DFT results

crystal; symmetry; functional; calculated band gap [eV]
RaCs₂I₄; C2/m, #12; HSE06; 4.4